Computed values

DFT-PBE run on ordered Sn0.25Ge0.375Si0.375 [Cm], +0.8% [001] uniaxial strain finished: V/N = 25.4 Å³ per atom
DFT (LDA) run on AuCuCoSn [P3m1] finished: V/N = 16.1 Å³ per atom
DFT (LDA) run on Bi1 Ga2 P1 [R3m], -1% [0001] uniaxial strain finished: V/N = 24.7 Å³ per atom
DFT-PBE run on Al2 Pt1 Rh1 [P4/mmm] finished: V/N = 14.1 Å³ per atom